{"compound": "Y at the Σ5 symmetric tilt grain boundary with [001] tilt axis and (210) GB plane in bcc Mo", "system": "Γ = 1/0.89 atoms/nm²", "method": "DFT (r2SCAN)", "remark": "only its sign was checked against measurements", "Rice-Wang ΔW_sep per solute, no solute migration to a better surface site after cleavage (< 0 embrittling) [eV]": -0.93, "segregation-induced change in ideal work of fracture per unit area, solute staying at its as-cleaved site [J m-2]": -0.17}
{"compound": "B solute at the coincidence interface between Ru(0001) and Ti(0001)", "system": "one impurity atom per 1.01 nm², near-coincidence match of 16:13 surface cells, in-plane rotation 13.9°, misfit accommodated by straining the titanium 2.2% and 2.2%", "method": "DFT-PBEsol", "remark": "the same calculation in r2SCAN missed its lab check; an idealized interface, with no sites tried inside the Ti; the conductor would break within itself first", "solute-induced change in the work of separation per solute atom in the Rice-Wang model, solute on the Ti side after fracture (negative = embrittling) [eV]": 0.33}
{"compound": "Cl_N substitutional defect at the (112̄1) twin boundary in WC-type TaN", "system": "Γ = 1/0.66 atoms/nm²", "method": "DFT-PBEsol", "remark": "not checked against measurements", "Rice-Wang ΔW_sep per solute, no solute migration to a better surface site after cleavage (< 0 embrittling) [eV]": -3.56}
{"compound": "interstitial O at the Si-terminated CoSi₂(111)–N-terminated WC-type TaN(0001) coincidence boundary", "system": "one solute per 0.86 nm² of interface, lattice-matched at 7:12 surface cells with a 10.9° twist, mismatch strain of -2.2% and -2.2% taken up by TaN", "method": "RPBE", "remark": "the same calculation in r2SCAN missed its lab check; an idealized interface, with no sites tried inside the TaN; a lower structure may exist; the clean interface may be only metastable; the fracture surfaces are metastable; a lower, rearranged form isn't counted; the conductor would break within itself first", "Rice-Wang change in work of separation per solute atom, solute on the CoSi₂ fracture surface (negative if embrittling) [eV]": -0.11}